First-principles data

Zn2HgMgTeSe3 (Cm, No. 8), ordered Cm structure with 50% unlike-atom pairs
functional: HSE
formation energy per atom: -0.79 eV/atom

Au5Pd4 (C2/m, No. 12)
functional: PET-MAD-S 1.6 (machine-learned potential)
formation energy per atom: -0.08 eV/atom

Pd2Co2SbAs (P4mm, No. 99)
functional: GGA-PBEsol
formation energy per atom: -0.30 eV/atom

TaCu3Al2 (P63/mmc)
functional: SevenNet-0 (machine-learned potential)
formation energy per atom: -0.16 eV/atom

RuSi2 (P4/mmm, No. 123)
functional: DFT-LDA
formation energy per atom: -0.46 eV/atom
experiment: RuSi2 (phase not stated): formation enthalpy -16 kcal/mol (298 K)

Ag4FeHf5 (P4/mmm, No. 123)
functional: r²SCAN
remark: doubtful: it includes the strain energy of another functional's geometry
formation energy per atom: 0.04 eV/atom

Mo2WGe2Si4 (C2/m, No. 12)
functional: GGA-PBEsol
formation energy per atom: -0.41 eV/atom

MgBaF2 (R-3m, No. 166)
functional: HSE
remark: doubtful: it includes the strain energy of another functional's geometry
formation energy per atom: -2.76 eV/atom

LiAlSn2O6 (Pmm2)
functional: SevenNet-l3i5 (machine-learned potential)
formation energy per atom: -1.74 eV/atom

MgLa2SiSe6 (R-3)
functional: PBEsol+D3
formation energy per atom: -1.31 eV/atom

Ag2Ga2S3Se (R3m)
functional: rev-vdW-DF2
formation energy per atom: -0.15 eV/atom

ordered YTe0.5S0.5 (R-3m, No. 166)
functional: DFT-LDA
formation energy per atom: -1.91 eV/atom

ZrTe3 (P4/mmm)
functional: SCAN+rVV10
formation energy per atom: -0.16 eV/atom

θ-TaN
functional: TPSS
formation energy per atom: -1.20 eV/atom
experiment: TaN (phase not stated): formation enthalpy -58.2 kcal/mol (298 K)

Mg3Fe2Ce (P6/mmm, No. 191)
functional: r²SCAN
remark: doubtful
formation energy per atom: 0.29 eV/atom

BaPtAs2 (Cmcm)
functional: BEEF-vdW
remark: doubtful: it includes the strain energy of another functional's geometry
formation energy per atom: -0.81 eV/atom

C10H8FNO2S (P-1)
functional: mBEEF
remark: doubtful: it includes the strain energy of another functional's geometry
formation energy per atom: -0.23 eV/atom

CoHf6Te2 (P-62m, No. 189)
functional: PET-OMat-S (machine-learned potential)
formation energy per atom: -0.42 eV/atom

Sn2V (P6_422, No. 181)
functional: r²SCAN
remark: doubtful
formation energy per atom: 0.16 eV/atom

CeSb5 (C2/m)
functional: r²SCAN
formation energy per atom: -0.25 eV/atom

GeHf6C6Sn (R3m, No. 160)
functional: SevenNet-0 (machine-learned potential)
formation energy per atom: -0.12 eV/atom

TlZn2Y2 (P4/mbm, No. 127)
functional: vdW-DF-cx
remark: doubtful: it includes the strain energy of another functional's geometry
formation energy per atom: -0.44 eV/atom

Hf2FePtSb2 (I-42d)
functional: MACE-MPA-0 (machine-learned potential)
formation energy per atom: -0.67 eV/atom

Ir2InYO7 (Imma, No. 74)
functional: r2SCAN+rVV10
formation energy per atom: -1.86 eV/atom

AlZnAg2Sc4 (R-3m, No. 166)
functional: r2SCAN+SOC
formation energy per atom: -0.37 eV/atom

SbB3P3As (Cm, No. 8)
functional: r²SCAN
formation energy per atom: 0.14 eV/atom

Pt6Te5S (R32, No. 155)
functional: MS1
formation energy per atom: -0.17 eV/atom

Mo2Nb4Si3Ge (Imma, No. 74)
functional: HSE
remark: doubtful: it includes the strain energy of another functional's geometry
formation energy per atom: -0.57 eV/atom

GaAlCoSc (Cmc2_1, No. 36)
functional: PET-OMat-S (machine-learned potential)
formation energy per atom: -0.54 eV/atom

V2Ca3O7 (I4/mmm, No. 139)
functional: r²SCAN
formation energy per atom: -3.07 eV/atom

Mg3CdIr4Rh4Al4 (P-43m)
functional: SCAN
remark: doubtful: it includes the strain energy of another functional's geometry
formation energy per atom: -0.81 eV/atom

Al4Au3Co (P-3m1, No. 164)
functional: r²SCAN
formation energy per atom: -0.27 eV/atom